First-principles data

Calculations on CePt2AlSi (P4/nmm) with r²SCAN yield a magnitude of m_s(Ce) with SOC of 0.83 μ_B.

Calculations on PbFeF5 (C2/c) with r²SCAN+U yield a magnitude of m_s(Fe) with SOC of 4.03 μ_B.

With r²SCAN+U, we obtain for LiNiPtO4 (Imma) a magnitude of m_s(Ni) with SOC of 1.11 μ_B.

Calculations on Ag2PtO4 (C2/m) with r²SCAN yield a magnitude of m_s(Ag) with SOC of 0.21 μ_B, a magnitude of m_s(Pt) with SOC of 0.33 μ_B and a net spin magnetisation including spin-orbit coupling of 1.93 μB per formula unit.

With r²SCAN+U, we obtain for YAcCr2O8 (F222) a magnitude of m_s(Cr) with SOC of 0.78 μ_B and a net spin magnetisation including spin-orbit coupling of 2.00 μB per formula unit.

Calculations on Na2CrNpSe4 (P2/m) with r²SCAN yield a magnitude of m_s(Cr) with SOC of 3.31 μ_B, a magnitude of m_s(Np) with SOC of 3.36 μ_B and a net spin magnetisation including spin-orbit coupling of 6.87 μB per formula unit.

With r²SCAN+U, we obtain for PbFePuO5 (C2/c) a magnitude of m_s(Fe) with SOC of 3.75 μ_B and a magnitude of m_s(Pu) with SOC of 2.58 μ_B.

With r²SCAN+U, we obtain for Co2Ti3Sb(PO4)6 (P1) a magnitude of m_s(Co) with SOC of 2.67 μ_B and a net spin magnetisation including spin-orbit coupling of 5.00 μB per formula unit.